Calculated properties

Calculations on Hf2Pt2TlSb (No. 122) with PET-OMAD-S (machine-learned potential) (remark: without LO-TO splitting) yield a top optical phonon of 191 cm-1.